Calculations on N on O's site in amorphous InGaZnO4 (charge 0, with N bonded to Ga at 1.93 Å, Zn at 2.02 Å, In at 2.13 Å, Zn at 2.29 Å) with r2SCAN meta-GGA (remark: a learned potential made the glass) yield a QTAIM charge of that N atom of -1.19 e.
With r2SCAN meta-GGA, we obtain for nitrogen incorporated in place of oxygen in an amorphous In-Ga-O network (In-to-Ga ratio of 1 to 1) (charge 0, with N bonded to In at 2.09 Å, In at 2.14 Å, In at 2.15 Å) (remark: a learned potential made the glass) a QTAIM charge of that N atom of -1.12 e.
With r2SCAN meta-GGA, we obtain for a-InGaZnO (In:Ga:Zn = 2:3:1) with one O atom replaced by N (charge 0, with N bonded to Ga at 1.90 Å, In at 2.18 Å, In at 2.23 Å) (remark: a learned potential made the glass) a QTAIM charge of that N atom of -1.16 e.
With r2SCAN meta-GGA, we obtain for a-InGaZnO (In:Ga:Zn = 1:3:2) with one O atom replaced by N (charge 0, with N bonded to Ga at 1.92 Å, In at 2.12 Å, In at 2.12 Å) (remark: a learned potential made the glass) a QTAIM charge of that N atom of -1.14 e.